Calculated properties

compound	case	theory	remark	electron affinity [eV]
Br3ClCr2I2	nanosheet, under an in-plane biaxial strain of -0.5%	r²SCAN	doubtful	4.98
tin(II) sulfide (SnS)	nanosheet	PBE	-	3.16
ordered Cd0.5Zn0.5Cl2	nanosheet, under an in-plane biaxial strain of +2%	optB88-vdW	-	4.34
MoSSe	sheet	LDA	-	4.24
Hf2S10Ti2Zr	nanosheet, +1% in-plane uniaxial strain perpendicular to the shortest lattice vector	r2SCAN+rVV10	-	5.53
PtSe4Sn	nanosheet	PBE	-	4.73
SSeSn	nanosheet	PBE	doubtful	5.43
BiSbSnTe4	nanosheet	HSEsol	doubtful	4.45